First-principles data

Compound	Symmetry	Theory	Film extinction coefficient at 193 nm	n$_{film}$(193 nm)	Layer thickness d (OD = 3, λ = 193 nm) [nm]
Pd$_{13}$Te$_2$	P-1	r²SCAN, with independent particles	1.47	1.39	75